Simulation summary

HSE run on (101)-oriented Bi4Ta2O11 surface [P-1], 2 O (out of BiO2) termination above Bi (out of BiO2) and Bi, from the bulk band edges finished: E_vac − E_VBM = 6.27 eV
r²SCAN run on (011)-oriented CuPdRhS4 surface [Imma], a half layer of Pd termination above Cu finished: mean of the two principal surface stresses (tension positive) = -0.3 N/m